Simulation summary

## SbTeBr (Pnma), (101) surface
r2SCAN+D4 results
surface energy: 0.16 J/m2

## antifluorite lithium telluride(110) (Fm$\bar{3}$m, cubic)
r2SCAN results
surface energy: 0.35 J/m2